DFT results

ordered Hf₀.₅Ti₀.₅Al₂ [F4̄3m] / DFT-PBEsol / electronic DOS in a window of about ±0.4 eV centered on the Fermi energy: 0.435 states/eV per atom
Co-In compound CoIn₄ [R3̄m], gallium at the indium position (Ga_In) (12-fold site), site fraction 1/28 / DFT-r2SCAN / electronic DOS in a window of about ±0.4 eV centered on the Fermi energy: 0.441 states/eV per atom